Computed values

TASK run on H-decorated O vacancy near the interface of amorphous HfO2 on amorphous In2O3, at a depth of 1.0 Å in amorphous HfO2 from interface 1 (remark: one site in one model; shallow levels aren't counted; the passivant doesn't stay bonded at the defect; a nearby site is lower; a lower state of another sort isn't counted; its depth differs with its charge) finished: stable charge with the Fermi level at the VBM of amorphous In2O3 = 3 e, stable charge with the Fermi level at the CBM of amorphous In2O3 = 1 e